Computed values

Within r2SCAN+rVV10, CuAsTe (Pnma) is found to have an E$_{form}$ of the lowest-energy stoichiometric antisite pair of 0.63 eV. Within r²SCAN, Cu$_3$BSe$_4$ (I$\bar{4}$2m) is found to have an E$_{form}$ of the lowest-energy stoichiometric antisite pair of 0.61 eV. Within r²SCAN, Cu$_2$Mg$_5$Ba (Immm) is found to have an E$_{form}$ of the lowest-energy stoichiometric antisite pair of 1.00 eV. SnMg$_5$Y$_6$ (Cmmm) was studied in r²SCAN, where its E$_{form}$ of the lowest-energy stoichiometric antisite pair equals -0.08 eV. Within r²SCAN, Al$_6$Tc (Cmcm) is found to have an E$_{form}$ of the lowest-energy stoichiometric antisite pair of 1.76 eV. K2NiP2 (Cmcm) was studied in r²SCAN (remark: another defect is cheaper), where its E$_{form}$ of the lowest-energy stoichiometric antisite pair equals 3.20 eV. Mn13Fe2 (P-1) was studied in r²SCAN, where its E$_{form}$ of the lowest-energy stoichiometric antisite pair equals 0.15 eV. Ni$_3$Ca (R$\bar{3}$m) was studied in r²SCAN, where its E$_{form}$ of the lowest-energy stoichiometric antisite pair equals 2.50 eV. NbNiAs (Pnma) was studied in r²SCAN, where its E$_{form}$ of the lowest-energy stoichiometric antisite pair equals 2.58 eV. Within r²SCAN, AlFeCo$_2$ (Fm$\bar{3}$m) is found to have an E$_{form}$ of the lowest-energy stoichiometric antisite pair of 0.34 eV. Sc$_2$SiTe (R$\bar{3}$m) was studied in r2SCAN+rVV10, where its E$_{form}$ of the lowest-energy stoichiometric antisite pair equals 0.71 eV. Within r²SCAN, Cu2MgGeSe4 (I-42m) is found to have an E$_{form}$ of the lowest-energy stoichiometric antisite pair of 0.25 eV. SnCdAg$_2$Se$_3$S (Cm) was studied in r²SCAN, where its E$_{form}$ of the lowest-energy stoichiometric antisite pair equals 0.16 eV. Mn10Sn3Ge3 (P-62m) was studied in r²SCAN, where its E$_{form}$ of the lowest-energy stoichiometric antisite pair equals -0.31 eV. InSmS$_3$ (R3c) (elements: metals) was studied in r2SCAN+rVV10, where its E$_{form}$ of the lowest-energy stoichiometric antisite pair equals 0.14 eV. Within r2SCAN+U, NiWO4 (P2/c) is found to have an E$_{form}$ of the lowest-energy stoichiometric antisite pair of 4.48 eV. Within r²SCAN, Ti$_2$ZrTe (I$\bar{4}$) (elements: metals) is found to have an E$_{form}$ of the lowest-energy stoichiometric antisite pair of 0.11 eV. Within r²SCAN, Fe13Co3 (P4/mmm) is found to have an E$_{form}$ of the lowest-energy stoichiometric antisite pair of -0.10 eV. Within r²SCAN, Ta4Nb2W3 (I4/mmm) (elements: metals) is found to have an E$_{form}$ of the lowest-energy stoichiometric antisite pair of 0.07 eV. Within r²SCAN, GaFe$_{14}$Mn (Cmmm) is found to have an E$_{form}$ of the lowest-energy stoichiometric antisite pair of -0.42 eV. AlSc$_4$N$_3$ (P6$_3$/mmc) was studied in r²SCAN, where its E$_{form}$ of the lowest-energy stoichiometric antisite pair equals 2.31 eV. Within HSE, In$_2$Hg$_3$Se$_6$ (C2) (elements: metals) is found to have an E$_{form}$ of the lowest-energy stoichiometric antisite pair of 0.19 eV. CsErCdTe3 (Cmcm) was studied in r²SCAN, where its E$_{form}$ of the lowest-energy stoichiometric antisite pair equals 1.43 eV. Ca3TlN (Pm-3m) was studied in r²SCAN, where its E$_{form}$ of the lowest-energy stoichiometric antisite pair equals 3.54 eV. HfMn4P2 (P42/mnm) (elements: metals) was studied in r²SCAN, where its E$_{form}$ of the lowest-energy stoichiometric antisite pair equals 3.23 eV. Within HSE, Tb2SnTe (R-3m, #166) (elements: metals) is found to have an E$_{form}$ of the lowest-energy stoichiometric antisite pair of 0.07 eV. Within r2SCAN+rVV10, Zn2Sn2SbP3 (C2) is found to have an E$_{form}$ of the lowest-energy stoichiometric antisite pair of 0.68 eV. Sc$_2$GeSe (R$\bar{3}$m) was studied in r²SCAN (remark: another defect is cheaper), where its E$_{form}$ of the lowest-energy stoichiometric antisite pair equals 6.95 eV. MgSnAsP (Cc) (elements: metals) was studied in r²SCAN, where its E$_{form}$ of the lowest-energy stoichiometric antisite pair equals 0.85 eV. Within r²SCAN, Rh$_2$HfGd (Fm$\bar{3}$m) (elements: metals) is found to have an E$_{form}$ of the lowest-energy stoichiometric antisite pair of -0.83 eV. Within r²SCAN, PtMo (Pmma) is found to have an E$_{form}$ of the lowest-energy stoichiometric antisite pair of 1.04 eV. Al$_3$FeLu$_2$ (R$\bar{3}$m) was studied in r²SCAN, where its E$_{form}$ of the lowest-energy stoichiometric antisite pair equals 0.18 eV.